Simulation summary

hybrid DFT (HSE06) run on monoclinic Ag2HgGeS4 (Pc, #7), antisite mercury on the germanium sublattice (HgGe) finished: (0/2-) CTL above the VBM = 0.93 eV, (0/2-) CTL below the CBM = 0.61 eV